Calculated properties

We ran PBEsol on HSE06 geometries on a Hf dopant on an Al site adjacent to an Al-site vacancy in wurtzite aluminium nitride [P63mc, hexagonal] (charge +1, spin 3/2, about Cs symmetry, nucleus: N with 2 Al at 1.84 Å and 1 Hf at 1.96 Å, 3.27 Å from the atom with the most spin) (remark: the ground state is unsure) and found that its isotropic hyperfine parameter A_iso of ¹⁴N is 5.61 MHz, its dipolar hyperfine coupling T of ¹⁴N (A∥ = A_iso + 2T) is 3.55 MHz, its quadrupolar coupling constant CQ for nitrogen-14 is -1.84 MHz and its local spin population from Voronoi analysis is 0.247 electrons.
We ran r²SCAN on HSE06 geometries on Si on B's site in h-BN [P63/mmc] (at the measured lattice, charge 0, spin 1/2, about C3v symmetry, nucleus: N with 3 B at 1.45 Å, 3.08 Å from the atom with the most spin) (remark: in a test radical the isotropic part was over 25% off the all-electron value) and found that its isotropic hyperfine parameter A_iso of ¹⁴N is 18.1 MHz and its dipolar hyperfine coupling T of ¹⁴N (A∥ = A_iso + 2T) is 3.94 MHz.
When a Be dopant on a Ga site adjacent to a Be dopant on a Ga site in wurtzite gallium(III) nitride (charge -1, spin 1/2, about Cs symmetry, nucleus: N with 1 Be at 1.77 Å and 2 Ga at 1.94 Å, with the most spin) is calculated with DD-PBE0 on HSE06 geometries, the isotropic hyperfine parameter A_iso of ¹⁴N is 24.9 MHz, the dipolar hyperfine coupling T of ¹⁴N (A∥ = A_iso + 2T) is 36.6 MHz, the quadrupolar coupling constant CQ for nitrogen-14 is 4.66 MHz and the local spin population from Voronoi analysis is 0.798 electrons.